Relaxed structures from a DFT study of the aqueous cleavage of the Sn-O bond of Sn(CH3)2(OH)-OSn(OH)2CH3 (a cluster model of a tin-oxo resist) by H3PO4; 3 further explicit waters

They can include metastable forms and fragments. Learned potentials proposed many of the starting structures.

An intermediate (3 C, 21 H, 11 O, 1 P and 2 Sn atoms, singlet), relaxed in B3LYP-D4 in a continuum of water:
38
pbc="F F F"
C 1.368 -1.024 3.17
Sn 1.531 0.878 2.255
O 2.936 1.169 0.858
O 1.954 2.271 3.64
O -0.143 1.736 1.45
Sn -1.435 0.485 0.073
C -1.59 2.047 -1.357
C -2.567 -0.318 1.677
O -2.221 -1.005 -1.414
O 2.747 -1.146 -0.389
P 1.28 -1.128 -1.028
O 1.255 -0.19 -2.224
O 0.92 -2.56 -1.314
O 0.385 -0.514 0.125
O -0.954 -0.513 -3.704
O -1.485 -3.421 -0.615
O 2.037 2.304 -1.452
H 1.949 -1.732 2.567
H 0.304 -1.294 3.172
H 1.762 -0.947 4.191
H 2.604 1.713 0.094
H 2.153 3.133 3.239
H -1.506 3.009 -0.836
H -0.773 1.926 -2.08
H -2.56 1.957 -1.862
H -3.399 -0.911 1.277
H -1.89 -0.951 2.268
H -2.943 0.51 2.293
H -1.812 -0.883 -2.321
H 2.979 -0.275 0.053
H -0.545 -3.19 -0.866
H 1.698 1.436 -1.797
H -0.832 -1.285 -4.277
H -0.08 -0.389 -3.239
H -1.735 -4.159 -1.191
H -2.046 -1.955 -1.145
H -0.595 2.359 2.044
H 1.249 2.854 -1.334

The reactants' complex (3 C, 21 H, 11 O, 1 P and 2 Sn atoms, singlet), relaxed in B3LYP-D4 in a continuum of water:
38
pbc="F F F"
C 1.041 -3.275 -1.072
Sn -0.342 -1.992 -0.107
O -2.327 -2.333 -0.297
O -0.305 -1.983 1.895
O -0.323 -0.059 -0.64
Sn 1.151 1.314 -0.342
C 0.325 3.255 -0.58
C 3.072 0.432 -0.126
O 1.401 1.133 -2.719
O -3.945 1.611 2.214
P -2.964 0.658 1.62
O -3.743 -0.704 1.284
O -2.494 1.218 0.194
O -1.721 0.322 2.429
O 1.961 -0.925 2.905
O -1.092 0.224 -3.223
O 0.703 1.215 1.863
H 2.042 -2.861 -0.896
H 0.797 -3.28 -2.142
H 0.94 -4.277 -0.635
H -2.634 -2.274 -1.217
H -0.873 -1.227 2.195
H -0.549 3.167 -1.239
H 0.029 3.639 0.405
H 1.081 3.908 -1.038
H 3.712 0.767 -0.952
H 2.939 -0.658 -0.164
H 3.496 0.729 0.842
H 1.694 1.954 -3.146
H 0.519 0.911 -3.118
H -3.228 -1.336 0.699
H -1.693 0.728 -0.164
H 1.935 -0.995 3.871
H 1.177 -1.445 2.583
H -0.987 0.08 -2.248
H -1.79 0.891 -3.309
H -0.25 0.956 2.059
H 1.247 0.51 2.315

The products' complex (3 C, 21 H, 11 O, 1 P and 2 Sn atoms, singlet), relaxed in B3LYP-D4 in a continuum of water:
38
pbc="F F F"
C -0.283 2.666 4.124
Sn -0.051 2.092 2.096
O -1.727 2.106 0.967
O 1.1 3.217 0.877
O 0.885 0.354 1.81
Sn -0.989 -1.115 -1.102
C -1.155 -1.697 -3.137
C -2.129 -1.351 0.672
O 0.369 -2.838 -0.546
O 0.767 -0.049 -0.834
P 1.494 0.899 -1.874
O 2.435 0.098 -2.737
O 2.404 1.84 -0.956
O 0.448 1.723 -2.598
O 2.546 -2.503 -2.048
O 0.974 -2.373 2.043
O -1.802 0.994 -1.45
H 0.707 2.636 4.597
H -0.7 3.681 4.139
H -0.969 1.95 4.596
H 0.956 0.205 0.832
H 0.647 4.009 0.544
H -1.278 -2.787 -3.182
H -2.021 -1.191 -3.583
H -0.23 -1.395 -3.647
H -1.593 -0.853 1.489
H -2.233 -2.424 0.878
H -3.111 -0.885 0.518
H 0.636 -2.738 0.412
H 0.275 -2.725 2.614
H 1.889 2.392 -0.292
H 2.522 -3.021 -2.867
H 1.211 -2.773 -1.089
H 2.519 -1.548 -2.336
H -2.529 1.916 1.481
H 0.884 -1.39 2.1
H -1.049 1.43 -1.953
H -1.816 1.449 -0.558

An intermediate (3 C, 21 H, 11 O, 1 P and 2 Sn atoms, singlet), relaxed in B3LYP-D4 in a continuum of water:
38
pbc="F F F"
C 1.929 -3.184 0.477
Sn 0.262 -1.867 0.459
O -1.698 -2.371 0.326
O 0.122 -2.648 -1.879
O 0.213 -0.039 -0.363
Sn -0.833 1.555 0.421
C -2.367 1.048 1.806
C 0.025 3.344 -0.337
O 0.706 1.419 2.162
O -3.171 0.508 -3.513
P -2.37 0.197 -2.301
O -2.98 -1.102 -1.613
O -2.249 1.312 -1.26
O -0.868 -0.192 -2.711
O 2.659 0.694 -1.198
O 0.174 -1.166 2.402
O 3.187 1.864 1.201
H 1.586 -4.172 0.145
H 2.317 -3.221 1.503
H 2.678 -2.781 -0.217
H -2.144 -2.225 1.177
H -0.376 -2.017 -2.438
H -2.65 0.003 1.621
H -3.227 1.706 1.619
H -2.001 1.17 2.833
H -0.777 3.988 -0.72
H 0.71 3.066 -1.151
H 0.577 3.85 0.466
H -0.349 -3.494 -1.951
H 0.647 0.453 2.415
H 0.697 -1.721 3.002
H 3.336 2.816 1.095
H -2.468 -1.521 -0.85
H 1.737 0.425 -0.936
H 1.639 1.579 1.848
H 2.541 1.313 -1.934
H -0.286 -0.099 -1.884
H 3.073 1.512 0.281

The products' complex (3 C, 21 H, 11 O, 1 P and 2 Sn atoms, singlet), relaxed in B3LYP-D4 in a continuum of water:
38
pbc="F F F"
C -0.326 3.593 2.917
Sn -0.328 1.97 1.549
O -1.856 1.73 0.22
O 0.969 2.48 0.003
O 0.77 0.33 1.936
Sn 0.625 -1.359 -1.762
C -0.493 -0.085 -3.04
C 2.261 -2.711 -1.744
O 3.298 -0.088 1.152
O -0.283 -1.463 0.09
P -1.787 -1.801 0.467
O -1.939 -1.641 1.962
O -2.662 -0.699 -0.293
O -2.186 -3.14 -0.109
O -1.855 0.803 2.874
O -0.756 -3.232 -2.28
O 1.898 0.338 -1.103
H 0.162 4.452 2.438
H 0.228 3.281 3.813
H -1.368 3.826 3.172
H 0.456 -0.393 1.347
H 0.635 3.203 -0.55
H -1.376 -0.624 -3.406
H 0.149 0.225 -3.877
H -0.792 0.787 -2.444
H 2.035 -3.487 -1.001
H 2.358 -3.159 -2.741
H 3.175 -2.167 -1.471
H 2.427 0.152 1.572
H -1.395 -3.324 -1.502
H -2.376 0.248 -0.081
H -1.926 -0.156 2.552
H 3.896 0.647 1.357
H -2.755 1.165 2.84
H -1.58 2.068 -0.648
H -1.311 -3.078 -3.062
H 1.462 1.194 -0.767
H 2.545 0.112 -0.381

The reactants' complex (3 C, 21 H, 11 O, 1 P and 2 Sn atoms, singlet), relaxed in B3LYP-D4 in a continuum of water:
38
pbc="F F F"
C 1.272 -2.743 -0.968
Sn -0.481 -1.689 -0.399
O -2.057 -2.457 0.629
O 0.345 -1.621 1.813
O -0.466 0.296 -0.164
Sn 1.154 1.493 -0.177
C 0.553 3.417 -0.845
C 2.97 0.589 0.467
O 1.57 0.761 -2.339
O -3.301 1.279 3.595
P -2.444 0.477 2.674
O -3.116 -0.962 2.5
O -2.456 1.14 1.224
O -0.982 0.278 3.078
O -1.539 -1.665 -2.183
O -0.629 0.32 -3.692
O 0.618 2.032 2.007
H 1.209 -2.959 -2.042
H 1.33 -3.671 -0.384
H 2.131 -2.096 -0.747
H -2.77 -2.714 0.022
H 0.233 -2.457 2.292
H 0.71 3.488 -1.93
H -0.513 3.535 -0.603
H 1.145 4.179 -0.321
H 3.563 0.296 -0.409
H 2.709 -0.293 1.067
H 3.522 1.313 1.082
H 0.742 0.603 -2.896
H 2.066 -0.073 -2.361
H -2.69 -1.542 1.79
H -1.675 0.829 0.64
H -2.484 -1.491 -2.046
H -0.48 -0.012 -4.59
H -0.156 -0.928 2.344
H -1.01 -0.452 -3.177
H 0.017 1.356 2.464
H 1.391 2.144 2.584

A reactant or product on its own (2 C, 9 H, 5 O, 1 P and 1 Sn atoms, singlet), relaxed in B3LYP-D4 in a continuum of water:
18
pbc="F F F"
C -0.353 0.44 2.708
Sn -0.331 -0.453 0.785
C -0.154 -2.433 0.044
O -1.754 0.544 -0.303
O 1.236 0.575 -0.143
P 1.291 1.461 -1.407
O 2.367 2.474 -1.44
O 1.508 0.485 -2.662
O -0.138 2.116 -1.59
H -0.493 1.52 2.565
H -1.183 0.013 3.287
H 0.607 0.234 3.201
H -0.12 -2.37 -1.053
H 0.774 -2.87 0.438
H -1.025 -3.014 0.375
H -2.225 -0.039 -0.921
H 0.877 -0.254 -2.718
H -0.883 1.57 -1.164

A reactant or product on its own (2 C, 9 H, 5 O, 1 P and 1 Sn atoms, singlet), relaxed in B3LYP-D4 in a continuum of water:
18
pbc="F F F"
C -0.817 -1.935 1.011
Sn -0.941 -0.04 0.07
C -2.439 1.245 -0.694
O 0.216 1.238 1.346
O 0.547 0.023 -1.34
P 2.088 0.311 -1.188
O 2.688 0.777 -2.469
O 2.29 1.201 0.04
O 2.763 -1.129 -0.877
H -1.355 -1.885 1.967
H 0.25 -2.145 1.167
H -1.272 -2.681 0.346
H -1.954 2.2 -0.935
H -2.859 0.779 -1.596
H -3.214 1.377 0.072
H 0.343 0.903 2.251
H 2.474 -1.52 -0.035
H 1.192 1.282 0.865
